DFT results

With DFT-r2SCAN, we obtain for Mg2OsH4 in Cmcm, orthorhombic an electron density of states mass of 1.4 m_e, an effective density of conduction states at 300 K of 4.3e+19 per cm³, a distance to the next conduction band of 0.00 eV, a hole mass of 0.56 m_e, a hole density of states mass of 0.70 m_e and an effective density of valence states at 300 K of 1.5e+19 per cm³.

Calculations on MnCoRuGe in F-43m with DFT-r2SCAN yield a log moment slope with log volume of 0.79 and a hydrostatic bulk modulus of 196 GPa.

With DFT-r2SCAN, we obtain for Ac2MgRhO6 in P2_1/c, monoclinic a resistivity times mean free path along worst axis of 219 ×10⁻¹⁶ Ω m² and a spin polarisation of current of -100 %.

With r2SCAN+rVV10, we obtain for Ru2Re(NH3)10Cl10 in C2/m a computed band gap of 0.75 eV.